DFT results

compound; symmetry; system; method; remark; result
AgAu2TaSe4; P-42m; interstitial H; r2SCAN+rVV10, against HSE06's band edges; -; "donor ionization energy 1.12 eV; acceptor ionization energy 0.40 eV; depth ΔE of the deepest defect level from the closer of E_c and E_v 0.40 eV; defect formation energy of interstitial hydrogen in the +1 charge state for E_F at the top of the valence band 1.36 eV"
AsP; Pnnm, orthorhombic; H interstitial; a hydrogen-like model (on r2SCAN+rVV10's band mass); a hydrogen-like estimate; "donor ionization energy 0.07 eV; depth ΔE of the deepest defect level from the closer of E_c and E_v 0.07 eV"
orthorhombic beryllium silicon nitride; -; Cu interstitial; r2SCAN, against HSE06's band edges; -; "donor ionization energy 1.01 eV; depth ΔE of the deepest defect level from the closer of E_c and E_v 1.06 eV"
Ag2Cd2Be2AlBS8; P-4, tetragonal; Pd substitutional on Ag; r2SCAN+rVV10, against HSE06's band edges; -; "donor ionization energy 2.23 eV; acceptor ionization energy 1.96 eV; depth ΔE of the deepest defect level from the closer of E_c and E_v 1.12 eV; acceptor-related photoluminescence band maximum ħω_max 1.24 eV; classical barrier for nonradiative carrier capture 0.53 eV"
CaPbCdF6; P3m1, trigonal; La substitutional on Ca; r2SCAN+rVV10, against HSE06's band edges; -; "donor ionization energy 0.55 eV; depth ΔE of the deepest defect level from the closer of E_c and E_v 0.55 eV"
ordered Ga0.5Al0.5Sb; R3m, rhombohedral; H interstitial; r2SCAN, against HSE06's band edges; -; "donor ionization energy 0.49 eV; acceptor ionization energy 0.50 eV; depth ΔE of the deepest defect level from the closer of E_c and E_v 0.49 eV; defect formation energy of interstitial hydrogen in the +1 charge state for E_F at the top of the valence band 1.43 eV"
SrPbF4; P4/mmm; Y on Sr's site; r2SCAN+rVV10, against HSE06's band edges; -; "donor ionization energy 0.69 eV; depth ΔE of the deepest defect level from the closer of E_c and E_v 0.69 eV"
Sb2O3 (antimony trioxide); P21/c, monoclinic; Ni interstitial; r2SCAN, against HSE06's band edges; -; "donor ionization energy 1.51 eV; acceptor ionization energy 2.86 eV; depth ΔE of the deepest defect level from the closer of E_c and E_v 1.51 eV"
chalcopyrite lithium indium telluride; I-42d, tetragonal; H interstitial; r2SCAN+rVV10, against HSE06's band edges; -; "donor ionization energy 1.00 eV; acceptor ionization energy 1.31 eV; depth ΔE of the deepest defect level from the closer of E_c and E_v 1.00 eV; defect formation energy of interstitial hydrogen in the +1 charge state for E_F at the top of the valence band 0.76 eV"
Cu2InAlTe4; I-4, tetragonal; H interstitial; r2SCAN, against HSE06's band edges; -; "donor ionization energy 0.88 eV; acceptor ionization energy 0.62 eV; depth ΔE of the deepest defect level from the closer of E_c and E_v 0.62 eV; defect formation energy of interstitial hydrogen in the +1 charge state for E_F at the top of the valence band 1.30 eV"
4H-gallium arsenide; P63mc, hexagonal; H interstitial; r2SCAN, against HSE06's band edges; -; "donor ionization energy 0.61 eV; depth ΔE of the deepest defect level from the closer of E_c and E_v 0.61 eV; acceptor ionization energy 0.74 eV; defect formation energy of interstitial hydrogen in the +1 charge state for E_F at the top of the valence band 1.49 eV"
CuMgBeAlS4; Pc, monoclinic; Ni substitutional on Cu; r2SCAN, against HSE06's band edges; -; "donor ionization energy 2.90 eV; acceptor ionization energy 2.87 eV; depth ΔE of the deepest defect level from the closer of E_c and E_v 1.25 eV; acceptor-related photoluminescence band maximum ħω_max 2.58 eV; classical barrier for nonradiative carrier capture 5.71 eV"
AgCu2TaTe2S2; P2, monoclinic; H interstitial; r2SCAN, against HSE06's band edges; -; "donor ionization energy 1.30 eV; acceptor ionization energy 1.04 eV; depth ΔE of the deepest defect level from the closer of E_c and E_v 1.02 eV; defect formation energy of interstitial hydrogen in the +1 charge state for E_F at the top of the valence band 1.31 eV"
CuTaS3; Pnma; Cu vacancy; r2SCAN, against HSE06's band edges; -; "donor ionization energy 1.04 eV; acceptor ionization energy 0.10 eV; depth ΔE of the deepest defect level from the closer of E_c and E_v 0.10 eV"
SrPb2NdGaTi3O12; P1, triclinic; Al substitutional on Ti; r2SCAN, against HSE06's band edges; 4f levels left out; "donor ionization energy 2.76 eV; depth ΔE of the deepest defect level from the closer of E_c and E_v 0.56 eV; dopant acceptor ionization energy E_A − E_V 0.56 eV"
Ag2BeGeS4; Pc, monoclinic; Ga substitutional on Ge; r2SCAN, against HSE06's band edges; -; "donor ionization energy 2.59 eV; dopant acceptor ionization energy E_A − E_V 0.13 eV; depth ΔE of the deepest defect level from the closer of E_c and E_v 0.13 eV"